Simulation summary

Task: estimate the r2SCAN meta-GGA result for B at an interstitial site (B_i) in TaSi2 (P6_222) (energetically preferred site, B with 4 Si and 4 Ta neighbors).
Answer: shortest B-Si distance 2.01 Å, shortest B-Ta distance 2.61 Å and distance of B from the nearest ideal Si site 1.71 Å